r2SCAN gives a Ga atom (bonded to 4 O; 3.29 Å from the defect) at interstitial H (charge +1; as a hydroxyl; nearest metals In at 2.6 Å, In at 2.7 Å, In at 2.8 Å, In at 2.9 Å and In at 3.0 Å) in amorphous InGaO_x (In/Ga = 3/1) (remark: such values missed their lab check; a learned potential made the glass; includes a lasting rearrangement of the glass; the sign means little, as η is near 1) a quadrupole coupling C_Q of ⁷¹Ga of 19.9 MHz and a field-gradient asymmetry η of 0.95.

HSE06 on r2SCAN geometries gives a Ga atom (neighbours O at 1.80, 1.81, 1.85, 2.14 and 2.23 Å; nearest metal Ga at 3.05 Å; 2.61 Å from the defect) at interstitial H (charge +1; as a hydroxyl; nearest metals Ga at 2.3 Å, Ga at 2.6 Å, In at 2.8 Å, In at 3.1 Å and In at 3.1 Å) in InGaZnO4 (amorphous, quench rate = 3 K/ps) (remark: such values missed their lab check; a learned potential made the glass) a quadrupole coupling C_Q of ⁷¹Ga of 34.4 MHz and a field-gradient asymmetry η of 0.49.

HSE06 on r2SCAN geometries gives a Ga atom (bonded to 4 O at 1.83 to 1.97 Å) in amorphous In-Ga-Zn-O (In:Ga:Zn = 2:1:2) (pristine, quenched model 3) (remark: such values missed their lab check; a learned potential made the glass) a quadrupole coupling C_Q of ⁷¹Ga of 27.6 MHz.

HSE06 on r2SCAN geometries gives a Ga atom (with a share of the trapped electrons; neighbours O at 1.84, 1.90 and 1.94 Å; nearest metal Ga at 2.55 Å; 4.61 Å from the defect) at an O vacancy holding one H (charge -1; as H on metal; the missing O was bonded to 3 Ga; nearest metals Ga at 2.1 Å, Ga at 2.2 Å, Ga at 2.3 Å, Ga at 3.1 Å and Ga at 3.7 Å) in amorphous InGaO_x (In/Ga = 1/5) (remark: such values missed their lab check; a learned potential made the glass; metals trap two of the electrons, and in HSE06 such forms are almost never as stable as charge +1; includes a lasting rearrangement of the glass; the sign means little, as η is near 1) a quadrupole coupling C_Q of ⁷¹Ga of -17.9 MHz and a field-gradient asymmetry η of 0.99.

LAK on r2SCAN geometries predicts that a Ga atom (with a share of the trapped electrons; neighbours O at 1.82, 1.86 and 1.90 Å; nearest metal In at 2.60 Å; 4.5 Å from the defect) at interstitial H (charge -1; as a hydroxyl; nearest metals Ga at 2.5 Å, In at 2.6 Å, In at 2.8 Å, In at 2.9 Å and In at 3.0 Å) in amorphous In-Ga oxide (In:Ga = 1:1) (remark: such values missed their lab check; a learned potential made the glass; metals trap two of the electrons, and in HSE06 such forms are almost never as stable as charge +1; includes a lasting rearrangement of the glass) has a quadrupole coupling C_Q of ⁷¹Ga of 12.9 MHz and a field-gradient asymmetry η of 0.61.

r2SCAN gives a Ga atom (bonded to 4 O; 3.95 Å from the defect) at an O vacancy holding one H (charge +1; as H on metal; the missing O was bonded to 3 Ga; nearest metals Ga at 2.0 Å, Ga at 2.4 Å, Ga at 2.5 Å, Ga at 3.1 Å and Zn at 3.5 Å) in amorphous Ga-Zn oxide (Ga:Zn = 5:1) (remark: such values missed their lab check; a learned potential made the glass) a quadrupole coupling C_Q of ⁷¹Ga of 15.5 MHz and a field-gradient asymmetry η of 0.76.

LAK on r2SCAN geometries gives a Ga atom (bonded to 5 O; 3.55 Å from the defect) at an O vacancy (charge 0; the missing O was bonded to 3 Ga; nearest metals Ga at 1.6 Å, Ga at 1.6 Å, Ga at 1.9 Å, Ga at 3.4 Å and Ga at 3.5 Å) in Ga2O3 with an amorphous structure (remark: such values missed their lab check; a learned potential made the glass) a quadrupole coupling C_Q of ⁷¹Ga of 16.7 MHz.

HSE06 on r2SCAN geometries predicts that a Ga atom (bonded to 4 O; 3.86 Å from the defect) at an O vacancy holding one H (charge -1; as H on metal; the missing O was bonded to 3 In and 1 Zn; nearest metals Zn at 1.9 Å, In at 2.2 Å, In at 2.2 Å, In at 2.8 Å and Zn at 3.5 Å) in amorphous In-Ga-Zn-O (In:Ga:Zn = 2:1:1) (remark: such values missed their lab check; a learned potential made the glass; it may ionize in a larger cell; metals trap two of the electrons, and in HSE06 such forms are almost never as stable as charge +1) has a quadrupole coupling C_Q of ⁷¹Ga of 12.8 MHz.

LAK on r2SCAN geometries predicts that a Ga atom (bonded to 5 O; 2.75 Å from the defect) at interstitial H (charge +1; as a hydroxyl; nearest metals Zn at 2.3 Å, In at 2.3 Å, Zn at 2.4 Å, Ga at 2.7 Å and Zn at 3.0 Å) in amorphous In-Ga-Zn-O (In:Ga:Zn = 2:1:3) (remark: such values missed their lab check; a learned potential made the glass) has a quadrupole coupling C_Q of ⁷¹Ga of -21.1 MHz.

HSE06 on r2SCAN geometries predicts that a Ga atom (with a share of the trapped electrons; neighbours O at 1.91, 1.91 and 2.02 Å; nearest metal In at 2.86 Å; 1.4 Å from the defect) at an O vacancy (charge 0; the missing O was bonded to 1 In, 1 Ga and 1 Zn; nearest metals Ga at 1.4 Å, In at 1.8 Å, Zn at 2.4 Å, Zn at 3.2 Å and Zn at 3.3 Å) in amorphous In-Ga-Zn-O (In:Ga:Zn = 1:1:2) (remark: such values missed their lab check; a learned potential made the glass) has a quadrupole coupling C_Q of ⁷¹Ga of -23.3 MHz and a field-gradient asymmetry η of 0.73.

r2SCAN predicts that a Ga atom (bonded to 4 O; 3.79 Å from the defect) at interstitial H (charge -1; as H on metal; nearest metals Zn at 1.7 Å, Zn at 1.8 Å, Zn at 2.4 Å, Zn at 2.6 Å and Zn at 2.6 Å) in amorphous In-Ga-Zn-O (In:Ga:Zn = 1:1:4) (remark: such values missed their lab check; a learned potential made the glass; usually not the lowest form at this charge) has a quadrupole coupling C_Q of ⁷¹Ga of 11.6 MHz and a field-gradient asymmetry η of 0.69.

r2SCAN gives a Ga atom (bonded to 4 O at 1.80 to 1.88 Å) in amorphous In-Ga-Zn-O (In:Ga:Zn = 3:2:1) (pristine, quenched model 2) (remark: such values missed their lab check; a learned potential made the glass) a quadrupole coupling C_Q of ⁷¹Ga of 18.8 MHz and a field-gradient asymmetry η of 0.38.

LAK on r2SCAN geometries gives a Ga atom (with a share of the trapped electrons; neighbours O at 1.86, 1.87 and 1.90 Å; nearest metal In at 2.66 Å; 3.66 Å from the defect) at an O vacancy holding one H (charge -1; as H on metal; the missing O was bonded to 2 In and 1 Ga; nearest metals Ga at 1.7 Å, In at 2.1 Å, Zn at 2.7 Å, In at 3.4 Å and Zn at 3.5 Å) in amorphous In-Ga-Zn-O (In:Ga:Zn = 4:2:3) (remark: such values missed their lab check; a learned potential made the glass; it may ionize in a larger cell; metals trap two of the electrons, and in HSE06 such forms are almost never as stable as charge +1; includes a lasting rearrangement of the glass) a quadrupole coupling C_Q of ⁷¹Ga of 20.5 MHz and a field-gradient asymmetry η of 0.72.

LAK on r2SCAN geometries gives a Ga atom (bonded to 4 O; 2.38 Å from the defect) at interstitial H (charge -1; as a hydroxyl; nearest metals Ga at 2.4 Å, In at 2.6 Å, Ga at 2.6 Å, In at 3.0 Å and Zn at 3.1 Å) in amorphous In-Ga-Zn oxide (In:Ga:Zn = 2:3:1) (remark: such values missed their lab check; a learned potential made the glass; metals trap two of the electrons, and in HSE06 such forms are almost never as stable as charge +1) a quadrupole coupling C_Q of ⁷¹Ga of 20.3 MHz.

LAK on r2SCAN geometries gives a Ga atom (bonded to 5 O; 3.82 Å from the defect) at interstitial H (charge -1; as a hydroxyl; nearest metals Zn at 2.4 Å, Ga at 2.5 Å, In at 2.5 Å, In at 3.0 Å and Ga at 3.2 Å) in amorphous In-Ga-Zn-O (In:Ga:Zn = 2:2:1) (remark: such values missed their lab check; a learned potential made the glass; it may ionize in a larger cell; metals trap two of the electrons, and in HSE06 such forms are almost never as stable as charge +1) a quadrupole coupling C_Q of ⁷¹Ga of -9.8 MHz.

r2SCAN gives a Ga atom (bonded to 4 O; to 5 O without the defect; 2.33 Å from the defect) at an O vacancy (charge 0; the missing O was bonded to 1 Ga and 3 Zn; nearest metals Zn at 1.3 Å, Zn at 1.6 Å, Zn at 1.8 Å, Ga at 2.3 Å and Zn at 3.3 Å) in amorphous GaZnO_x (Ga/Zn = 1/5) (remark: such values missed their lab check; a learned potential made the glass; the sign means little, as η is near 1) a quadrupole coupling C_Q of ⁷¹Ga of 11.1 MHz and a field-gradient asymmetry η of 0.95.